Relaxed structures from a DFT study of Cd on Al's site at the Sb core of the 90° Shockley partial in AlSb (F-43m)

They can include metastable forms and reference structures, such as a clean host or a free molecule. Learned potentials proposed many of the starting structures, and made any amorphous part.

The defect in the dipole's cell (Al287CdSb288, charge -3), relaxed in r2SCAN:
576
Lattice="21.3824 -21.4636 0.0156 23.9224 21.4636 -0.0279 0 0 17.4789" pbc="T T T"
Al 24.74 -17.438 0.011
Al 19.591 -13.859 0.008
Sb 11.958 -11.184 0.009
Sb 19.565 -11.175 0.006
Al 22.091 -10.283 0.006
Sb 22.134 -7.603 0.009
Sb 29.619 -7.622 0
Al 32.133 -6.76 0.018
Al 9.372 -6.671 0.012
Al 24.66 -6.699 0.007
Sb 32.181 -4.098 0.015
Sb 9.278 -3.99 0.015
Sb 24.796 -4.021 0.01
Al 4.173 -3.121 0.007
Al 19.798 -3.134 0.008
Al 27.331 -3.111 0.007
Sb 20.174 -0.473 0.009
Al 1.231 0.449 0.02
Al 22.709 0.446 0.013
Sb 23.016 3.115 0.01
Sb 38.611 3.067 0.009
Sb 15.632 3.257 -0.008
Al 33.341 3.933 0.038
Al 25.555 4.023 0.016
Al 41.114 4.019 -0.005
Al 18.125 4.073 0.003
Sb 33.325 6.648 -0.014
Sb 18.206 6.726 0.001
Sb 25.695 6.703 0.001
Al 20.707 7.611 -0.004
Al 28.242 7.582 -0.004
Sb 13.21 10.256 -0.014
Sb 20.729 10.279 -0.005
Sb 28.269 10.271 -0.004
Al 15.729 11.088 -0.003
Al 23.234 11.183 -0.012
Al 30.798 11.186 0.01
Sb 15.711 13.732 0.013
Sb 23.19 13.858 -0.018
Sb 30.768 13.871 -0.006
Al 25.7 14.756 -0.018
Al 34.708 -3.317 0.142
Sb 3.785 -0.454 0.089
Al 8.663 0.43 0.059
Al 15.091 0.67 0.321
Sb 35.199 -0.714 0.519
Al 12.729 0.66 1.402
Sb 13.322 -3.898 2.016
Sb 37.825 -0.665 1.995
Al 13.261 -6.606 2.112
Sb 11.935 3.169 2.055
Al 7.066 4.079 2.137
Al 14.38 4.148 2.147
Al 9.474 7.638 2.118
Sb 18.495 -18.333 2.197
Al 20.999 -17.427 2.198
Sb 20.872 -14.751 2.19
Sb 28.365 -14.723 2.168
Al 15.746 -13.906 2.189
Al 23.383 -13.856 2.189
Sb 15.749 -11.196 2.182
Sb 23.35 -11.18 2.187
Sb 30.825 -11.177 2.167
Al 18.288 -10.288 2.193
Al 25.858 -10.269 2.189
Al 33.34 -10.343 2.185
Al 10.696 -10.248 2.2
Sb 33.326 -7.7 2.199
Sb 18.337 -7.596 2.2
Sb 25.896 -7.598 2.19
Sb 10.708 -7.528 2.192
Al 35.85 -6.929 2.233
Al 20.883 -6.706 2.196
Al 28.41 -6.7 2.186
Sb 5.492 -3.992 2.202
Sb 21.026 -4.026 2.204
Sb 28.523 -4.028 2.194
Al 38.24 -3.298 2.17
Al 31.049 -3.151 2.214
Al 15.967 -3.075 2.159
Al 23.578 -3.114 2.197
Al 8.019 -3.042 2.238
Sb 23.955 -0.45 2.192
Sb 31.347 -0.482 2.202
Al 19.039 0.434 2.22
Al 26.546 0.446 2.167
Al 5.106 0.459 2.248
Al 42.797 0.46 2.158
Sb 4.608 3.116 2.177
Sb 19.29 3.109 2.19
Sb 26.85 3.119 2.176
Al 37.171 3.862 2.174
Al 21.8 4.02 2.195
Al 29.445 3.968 2.182
Sb 37.133 6.595 2.163
Sb 21.93 6.697 2.182
Sb 29.515 6.668 2.177
Sb 14.452 6.789 2.18
Al 32.076 7.542 2.198
Al 16.967 7.6 2.185
Al 24.448 7.606 2.183
Sb 16.977 10.252 2.193
Sb 24.485 10.287 2.177
Sb 32.092 10.26 2.183
Al 19.471 11.16 2.179
Al 27.009 11.185 2.176
Sb 19.428 13.826 2.175
Sb 26.98 13.87 2.171
Al 21.919 14.739 2.168
Al 29.503 14.788 2.18
Sb 21.8 17.41 2.158
Al 24.286 18.325 2.156
Sb 23.939 20.997 2.166
Sb 35.822 -4.317 2.306
Sb 16.544 -0.455 2.254
Sb 34.525 3.04 2.266
Sb 7.708 -0.368 2.409
Al 33.838 0.432 2.449
Sb 12.768 -0.41 3.932
Sb 14.505 -7.531 4.333
Al 12.162 -3.008 4.259
Sb 41.535 -0.46 4.303
Al 38.922 0.393 4.251
Sb 15.545 3.106 4.31
Sb 38.549 3.068 4.346
Al 41.079 4 4.338
Al 10.736 4.121 4.264
Sb 10.722 6.776 4.29
Sb 25.563 17.419 4.343
Al 20.543 18.337 4.337
Sb 22.265 -18.335 4.379
Al 24.76 -17.429 4.381
Sb 17.061 -14.776 4.369
Sb 24.637 -14.756 4.374
Al 19.587 -13.872 4.373
Al 27.134 -13.849 4.368
Sb 11.959 -11.203 4.378
Sb 19.566 -11.188 4.371
Sb 27.094 -11.18 4.37
Al 22.092 -10.289 4.372
Al 29.597 -10.287 4.357
Al 14.482 -10.246 4.357
Sb 22.142 -7.611 4.372
Sb 29.61 -7.629 4.371
Al 32.12 -6.771 4.38
Al 17.069 -6.667 4.38
Al 24.665 -6.695 4.374
Al 9.452 -6.552 4.381
Sb 32.147 -4.124 4.412
Sb 39.476 -4.096 4.387
Sb 17.169 -3.978 4.391
Sb 24.808 -4.023 4.375
Sb 9.481 -3.816 4.387
Al 4.143 -3.129 4.373
Al 19.762 -3.116 4.38
Al 27.341 -3.108 4.39
Sb 35.126 -0.699 4.406
Sb 3.781 -0.459 4.371
Sb 27.713 -0.451 4.387
Al 15.267 0.419 4.409
Al 22.709 0.447 4.389
Al 1.253 0.458 4.354
Sb 23.045 3.116 4.367
Sb 30.673 3.071 4.402
Sb 8.242 3.257 4.354
Al 18.047 3.999 4.362
Al 25.594 4.019 4.362
Sb 33.323 6.618 4.413
Sb 18.172 6.672 4.368
Sb 25.711 6.706 4.359
Al 35.87 7.537 4.361
Al 13.217 7.645 4.361
Al 20.678 7.578 4.364
Al 28.255 7.598 4.357
Sb 13.211 10.29 4.366
Sb 20.712 10.251 4.359
Sb 28.295 10.295 4.355
Al 15.735 11.103 4.388
Al 23.217 11.166 4.36
Al 30.834 11.21 4.361
Sb 15.716 13.743 4.415
Sb 23.177 13.842 4.353
Sb 30.839 13.923 4.352
Al 18.181 14.704 4.368
Al 25.685 14.743 4.352
Al 34.638 -3.267 4.451
Sb 20.149 -0.455 4.452
Al 30.3 0.388 4.511
Al 33.292 3.897 4.47
Al 8.825 0.667 4.692
Al 11.184 0.653 5.778
Sb 11.91 3.167 6.43
Sb 15.761 -11.176 6.538
Sb 30.837 -11.174 6.536
Sb 18.346 -7.602 6.548
Al 13.255 -6.609 6.539
Sb 5.467 -4.028 6.545
Sb 21.025 -4.038 6.549
Sb 13.31 -3.898 6.532
Sb 37.93 -0.49 6.528
Al 26.459 0.461 6.545
Al 42.8 0.452 6.483
Sb 19.264 3.098 6.547
Al 14.403 4.036 6.508
Al 21.788 4.004 6.54
Sb 37.173 6.65 6.547
Sb 14.438 6.703 6.526
Sb 21.924 6.684 6.545
Al 9.485 7.631 6.49
Al 24.446 7.59 6.543
Sb 24.482 10.271 6.54
Al 19.47 11.135 6.545
Al 27.006 11.167 6.54
Sb 19.438 13.799 6.538
Sb 26.969 13.85 6.532
Al 21.921 14.743 6.537
Al 29.49 14.76 6.527
Sb 21.805 17.418 6.523
Al 24.294 18.334 6.53
Sb 23.979 21.012 6.521
Sb 18.471 -18.341 6.55
Al 20.983 -17.437 6.558
Sb 20.865 -14.758 6.561
Sb 28.366 -14.714 6.568
Al 15.773 -13.874 6.552
Al 23.379 -13.862 6.559
Sb 23.345 -11.184 6.558
Al 10.695 -10.253 6.562
Al 18.298 -10.285 6.552
Al 25.854 -10.27 6.55
Al 33.344 -10.309 6.562
Sb 33.338 -7.663 6.57
Sb 25.893 -7.599 6.559
Sb 10.706 -7.535 6.561
Al 35.848 -6.832 6.605
Al 20.887 -6.713 6.553
Al 28.409 -6.697 6.557
Sb 35.815 -4.194 6.64
Sb 28.532 -4.033 6.573
Al 38.226 -3.159 6.555
Al 7.981 -3.067 6.551
Al 23.571 -3.125 6.553
Al 31.028 -3.05 6.578
Al 15.923 -3.045 6.598
Sb 23.926 -0.462 6.559
Sb 31.705 -0.491 6.593
Sb 7.382 -0.445 6.649
Al 18.826 0.44 6.618
Al 4.895 0.45 6.599
Sb 34.698 2.996 6.628
Sb 4.605 3.128 6.556
Sb 26.823 3.13 6.556
Al 37.238 3.942 6.559
Al 29.402 4.013 6.567
Al 7.072 4.089 6.567
Sb 29.496 6.702 6.554
Al 16.946 7.571 6.554
Al 32.055 7.571 6.58
Sb 16.971 10.229 6.571
Sb 32.084 10.28 6.552
Sb 16.213 -0.373 6.767
Al 35.289 0.342 6.803
Sb 11.152 -0.433 8.291
Al 11.795 -3.033 8.619
Al 30.218 0.401 8.58
Al 39.176 0.44 8.638
Al 10.749 4.105 8.628
Sb 22.248 -18.341 8.749
Sb 17.067 -14.751 8.744
Sb 24.635 -14.758 8.745
Al 19.592 -13.857 8.746
Al 27.121 -13.817 8.739
Sb 19.563 -11.175 8.744
Sb 27.092 -11.155 8.738
Al 14.487 -10.281 8.728
Al 22.089 -10.284 8.742
Al 29.604 -10.279 8.721
Sb 14.535 -7.582 8.701
Sb 22.127 -7.607 8.745
Sb 29.623 -7.618 8.737
Al 9.372 -6.67 8.747
Al 17.089 -6.703 8.736
Al 24.652 -6.702 8.741
Sb 39.478 -4.131 8.706
Sb 17.221 -4.025 8.732
Sb 24.775 -4.029 8.746
Al 4.176 -3.122 8.746
Al 19.789 -3.138 8.737
Al 27.301 -3.11 8.732
Sb 20.157 -0.477 8.733
Sb 27.644 -0.451 8.73
Sb 41.681 -0.477 8.706
Al 22.685 0.448 8.722
Sb 8.307 3.121 8.72
Sb 23.011 3.115 8.73
Sb 30.652 3.075 8.74
Sb 38.606 3.081 8.732
Sb 15.633 3.256 8.728
Al 25.549 4.024 8.726
Al 41.111 4.031 8.715
Al 18.128 4.07 8.737
Sb 18.208 6.724 8.738
Sb 25.692 6.704 8.733
Sb 10.715 6.758 8.672
Al 35.853 7.542 8.73
Al 13.222 7.606 8.708
Al 20.709 7.607 8.733
Al 28.237 7.587 8.747
Sb 13.215 10.256 8.714
Sb 20.731 10.274 8.733
Sb 28.268 10.275 8.731
Al 23.236 11.179 8.727
Al 30.798 11.184 8.732
Sb 23.193 13.854 8.721
Sb 30.769 13.87 8.719
Al 18.186 14.677 8.718
Al 25.702 14.754 8.721
Sb 25.587 17.43 8.713
Al 20.548 18.307 8.715
Al 24.744 -17.436 8.751
Sb 11.951 -11.198 8.751
Al 32.133 -6.749 8.754
Sb 32.175 -4.091 8.754
Sb 9.278 -3.99 8.751
Sb 3.797 -0.454 8.833
Al 8.662 0.431 8.797
Al 1.249 0.452 8.769
Al 33.291 3.869 8.772
Sb 33.314 6.605 8.754
Al 15.723 11.12 8.75
Sb 15.696 13.774 8.781
Al 34.701 -3.323 8.886
Al 15.095 0.668 9.055
Sb 35.154 -0.715 9.341
Al 12.732 0.66 10.139
Sb 37.811 -0.657 10.643
Al 13.261 -6.601 10.849
Sb 13.323 -3.894 10.753
Sb 11.939 3.169 10.793
Sb 18.487 -18.328 10.926
Al 20.995 -17.426 10.934
Sb 20.87 -14.752 10.928
Sb 28.366 -14.725 10.906
Al 15.73 -13.909 10.927
Al 23.382 -13.859 10.927
Sb 15.745 -11.198 10.922
Sb 23.344 -11.184 10.924
Sb 30.83 -11.179 10.902
Al 33.351 -10.357 10.915
Al 18.283 -10.292 10.93
Al 25.853 -10.275 10.926
Al 10.693 -10.238 10.938
Sb 33.34 -7.716 10.918
Sb 18.328 -7.6 10.938
Sb 25.884 -7.606 10.925
Sb 10.709 -7.52 10.928
Al 20.872 -6.713 10.931
Al 28.398 -6.712 10.917
Sb 5.496 -3.994 10.939
Sb 21.001 -4.033 10.941
Sb 28.493 -4.042 10.917
Al 38.247 -3.285 10.899
Al 31.01 -3.153 10.931
Al 15.969 -3.074 10.897
Al 23.545 -3.122 10.927
Sb 23.852 -0.454 10.934
Sb 31.259 -0.478 10.863
Al 26.398 0.465 10.894
Al 42.818 0.47 10.899
Sb 34.566 2.991 10.946
Sb 4.608 3.115 10.918
Sb 19.294 3.104 10.924
Sb 26.787 3.127 10.908
Al 37.157 3.85 10.89
Al 21.803 4.016 10.926
Al 29.372 3.979 10.928
Al 7.066 4.077 10.877
Al 14.385 4.146 10.885
Sb 37.118 6.59 10.911
Sb 21.931 6.692 10.92
Sb 29.509 6.679 10.924
Sb 14.453 6.787 10.917
Al 9.476 7.635 10.855
Al 16.97 7.597 10.922
Al 24.449 7.602 10.921
Al 32.07 7.575 10.95
Sb 16.98 10.251 10.929
Sb 24.488 10.283 10.915
Sb 32.084 10.287 10.907
Al 19.476 11.153 10.918
Al 27.012 11.186 10.917
Sb 19.435 13.818 10.913
Sb 26.983 13.87 10.91
Al 21.926 14.733 10.908
Al 29.506 14.786 10.913
Sb 21.809 17.405 10.898
Al 24.294 18.323 10.897
Sb 23.953 20.996 10.913
Al 35.838 -6.865 11.011
Al 8.022 -3.042 10.977
Sb 16.546 -0.454 10.992
Al 19.042 0.431 10.957
Al 5.111 0.459 10.993
Sb 35.795 -4.224 11.11
Sb 7.712 -0.368 11.149
Al 33.746 0.452 11.276
Sb 12.773 -0.408 12.672
Al 38.899 0.439 12.931
Al 12.166 -3.005 12.999
Sb 41.498 -0.466 13.004
Al 30.047 0.433 13.025
Al 10.738 4.118 13.003
Sb 10.722 6.773 13.028
Sb 22.257 -18.338 13.118
Al 24.753 -17.435 13.12
Sb 17.058 -14.77 13.105
Sb 24.629 -14.764 13.113
Al 19.585 -13.873 13.11
Al 27.127 -13.865 13.106
Sb 11.973 -11.169 13.115
Sb 19.561 -11.191 13.109
Sb 27.078 -11.2 13.107
Al 22.086 -10.297 13.109
Al 29.582 -10.323 13.093
Al 14.49 -10.224 13.096
Sb 29.575 -7.673 13.102
Sb 22.126 -7.62 13.11
Sb 14.511 -7.514 13.073
Al 32.097 -6.887 13.103
Al 17.073 -6.66 13.121
Al 24.646 -6.713 13.108
Al 9.454 -6.546 13.12
Sb 32.083 -4.257 13.091
Sb 39.479 -4.104 13.111
Sb 17.168 -3.973 13.134
Sb 24.764 -4.043 13.108
Sb 9.484 -3.812 13.127
Al 4.149 -3.133 13.114
Al 19.758 -3.115 13.126
Al 27.285 -3.144 13.1
Sb 3.784 -0.462 13.115
Sb 27.545 -0.483 13.094
Al 1.257 0.457 13.101
Sb 30.546 3.04 13.122
Sb 15.55 3.106 13.051
Sb 23.028 3.118 13.114
Sb 38.548 3.099 13.077
Sb 8.243 3.255 13.094
Al 18.056 3.992 13.1
Al 25.568 4.028 13.107
Al 41.084 4.009 13.071
Sb 18.176 6.664 13.103
Sb 25.707 6.712 13.104
Sb 33.32 6.724 13.146
Al 13.218 7.639 13.099
Al 20.682 7.572 13.104
Al 28.252 7.605 13.101
Al 35.851 7.58 13.094
Sb 20.717 10.245 13.099
Sb 13.211 10.283 13.105
Sb 28.296 10.302 13.098
Al 15.735 11.095 13.122
Al 23.223 11.161 13.101
Al 30.834 11.224 13.097
Sb 23.183 13.838 13.094
Sb 30.839 13.933 13.091
Al 18.187 14.694 13.102
Al 25.69 14.742 13.093
Sb 25.568 17.417 13.085
Al 20.544 18.331 13.069
Sb 20.129 -0.454 13.205
Al 15.274 0.419 13.151
Al 22.68 0.451 13.154
Cd 33.257 3.91 13.234
Sb 15.72 13.737 13.151
Al 34.509 -3.299 13.279
Al 8.828 0.666 13.433
Sb 34.004 -0.675 13.765
Al 11.186 0.653 14.518
Sb 31.38 -0.663 15.064
Sb 37.936 -0.524 15.175
Al 42.755 0.449 15.213
Sb 11.911 3.167 15.171
Al 14.405 4.036 15.248
Al 9.482 7.623 15.23
Sb 23.947 21.011 15.25
Sb 18.458 -18.342 15.29
Al 20.974 -17.443 15.298
Sb 20.857 -14.764 15.299
Sb 28.363 -14.719 15.308
Al 15.781 -13.858 15.291
Al 23.372 -13.871 15.299
Sb 15.769 -11.162 15.276
Sb 23.333 -11.195 15.298
Sb 30.832 -11.184 15.277
Al 18.304 -10.279 15.294
Al 25.842 -10.292 15.29
Al 33.343 -10.33 15.306
Al 10.696 -10.238 15.299
Sb 33.333 -7.685 15.313
Sb 18.349 -7.597 15.289
Sb 25.866 -7.624 15.296
Sb 10.709 -7.523 15.303
Al 35.844 -6.86 15.336
Al 28.382 -6.753 15.292
Al 20.89 -6.711 15.297
Al 13.258 -6.601 15.28
Sb 28.45 -4.091 15.293
Sb 5.469 -4.03 15.289
Sb 21.024 -4.036 15.295
Sb 13.313 -3.892 15.275
Al 30.97 -3.29 15.271
Al 38.22 -3.197 15.279
Al 7.983 -3.067 15.293
Al 23.57 -3.125 15.302
Al 15.926 -3.041 15.343
Sb 23.922 -0.462 15.318
Al 4.897 0.448 15.341
Al 26.448 0.471 15.305
Sb 4.602 3.125 15.294
Sb 19.265 3.099 15.296
Sb 26.786 3.136 15.312
Al 21.789 4.004 15.295
Al 29.356 4.004 15.278
Al 37.28 3.984 15.328
Al 7.069 4.085 15.306
Sb 14.437 6.703 15.269
Sb 21.923 6.685 15.291
Sb 29.505 6.699 15.288
Sb 37.183 6.684 15.27
Al 16.949 7.558 15.287
Al 24.445 7.59 15.289
Al 32.055 7.623 15.292
Sb 16.977 10.213 15.297
Sb 24.484 10.271 15.285
Sb 32.076 10.321 15.303
Al 19.472 11.133 15.283
Al 27.008 11.169 15.283
Sb 19.442 13.799 15.276
Sb 26.971 13.851 15.276
Al 21.923 14.743 15.273
Al 29.493 14.757 15.272
Sb 21.804 17.42 15.259
Al 24.293 18.335 15.266
Sb 35.806 -4.217 15.384
Sb 7.383 -0.446 15.39
Al 18.826 0.442 15.377
Sb 16.214 -0.37 15.515
Sb 34.797 3.033 15.451
Al 35.487 0.466 15.647
Sb 11.152 -0.433 17.031
Sb 14.54 -7.575 17.442
Sb 39.475 -4.126 17.445
Al 11.795 -3.032 17.361
Sb 27.776 -0.453 17.417
Sb 41.634 -0.475 17.437
Al 30.385 0.448 17.401
Al 39.097 0.4 17.381
Sb 30.71 3.112 17.43
Al 10.748 4.104 17.368
Sb 10.713 6.756 17.414
Al 20.544 18.312 17.448
Sb 22.244 -18.342 17.487
Sb 17.067 -14.758 17.481
Sb 24.632 -14.76 17.485
Al 27.119 -13.819 17.479
Sb 27.089 -11.158 17.478
Al 14.495 -10.272 17.467
Al 29.602 -10.283 17.463
Al 17.095 -6.698 17.478
Sb 17.229 -4.02 17.476
Sb 8.305 3.12 17.459
Al 13.219 7.606 17.452
Al 35.871 7.559 17.459
Al 18.185 14.678 17.452
Sb 25.583 17.433 17.452
